According to PBEsol, the (10-10) facet of MnNi3Ga2 [P-3m1] (14.0-Å-thick slab) has a ⟨d_NN⟩ of 2.415 Å, a z_max − z_min of the slab's atomic positions of 12.75 Å and a smallest interatomic separation of 2.317 Å.